amorphous In-Ga oxide (In:Ga = 1:1), Ga atom (bonded to 4 O; to 5 O without the defect; 2.31 Å from the defect) at an O vacancy (charge +2; the missing O was bonded to 3 In and 1 Ga; nearest metals In at 2.0 Å, In at 2.1 Å, Ga at 2.3 Å, In at 2.5 Å and Ga at 3.3 Å) by HSE06 on r2SCAN geometries (remark: such values missed their lab check; a learned potential made the glass) => nuclear quadrupole coupling constant C_Q of ⁷¹Ga 32.0 MHz